DFT results

perovskite (BaZrO3)_8 cell with Gd occupying 2 of the Ba positions and 1 more left vacant, lowest-energy configuration found, zero stress, Pmm2, pseudocubic axes a ≤ b ≤ c by PBEsol on r2SCAN+rVV10 geometries (remark: this method missed its lab check) -> a-axis high-frequency permittivity ε_∞ 4.79, high-frequency relative permittivity ε_∞ in the b direction 4.89, cc component of the high-frequency dielectric tensor ε_∞ 4.88
rock-salt CaO with 4 Ba for Ca in 16 formula units, one quasi-random cell, stress-free, space group P1, pseudocubic axes a ≤ b ≤ c by PBEsol on r2SCAN+rVV10 geometries (remark: this method missed its lab check) -> a-axis high-frequency permittivity ε_∞ 4.13, high-frequency relative permittivity ε_∞ in the b direction 4.04, cc component of the high-frequency dielectric tensor ε_∞ 4.04
Ba-alloyed RP Sr5Ti4O13 (1 Sr → Ba per 2 f.u.), stress-free, space group Amm2, the ideal Ruddlesden-Popper cell's axes a ≤ b by PBEsol on r2SCAN+rVV10 geometries (remark: this method missed its lab check; its symmetry isn't settled) -> a-axis high-frequency permittivity ε_∞ 5.92, high-frequency relative permittivity ε_∞ in the b direction 5.92, cc component of the high-frequency dielectric tensor ε_∞ 5.69
perovskite SrZrO3 with 2 substitutional Nb_Zr and 1 V_Sr in 8 formula units, stress-free P1 cell, most stable ordering found, pseudocubic frame with a ≤ b ≤ c by DFT-LDA (remark: the same calculation in PBEsol on the r2SCAN+rVV10 structure missed its lab check) -> a-axis high-frequency permittivity ε_∞ 4.86, high-frequency relative permittivity ε_∞ in the b direction 4.84, cc component of the high-frequency dielectric tensor ε_∞ 4.92